Calculations on an O vacancy with added 2 H near the interface of Al2O3 on Al0.25Ga0.75N(0001) (0.8 Å into the amorphous Al2O3 from interface 1, the Ga face, (0001), of Al0.25Ga0.75N against Al2O3) with r²SCAN (remark: one site in one model; a metastable level in HSE06; the passivant doesn't stay bonded at the defect; the same calculation in HSE06 missed its lab check) yield a transition level above valence band of Al0.25Ga0.75N (+2/+1) of 2.83 eV and a transition level above valence band of Al0.25Ga0.75N (+1/0) of 0.87 eV.